Simulation summary

r2SCAN+rVV10 predicts that a surface Co atom (bonded to 9 Co, and to 2 C of the adsorbate; 0.1 Å above the adsorbate-free surface's top heavy atom; one of 3 alike) beside intact adsorbed thiophene on bare Co(0001) surface (1.19 nm⁻² coverage) (remark: at best metastable, as a reacted form is lower) has a shortest bond length Co-Co of 2.41 Å, a longest bond length Co-Co of 2.64 Å, a shortest bond length Co-C (to the adsorbate) of 1.99 Å and a longest bond length Co-C (to the adsorbate) of 2.18 Å.